Simulation summary

Within r2SCAN+D4, C₁₆H₂Br₂F₁₀N₄ (P1̄, triclinic) (remark: doubtful) is found to have a directional harmonic mean hole mass ⟨1/mh*⟩⁻¹ of 2.525 m₀.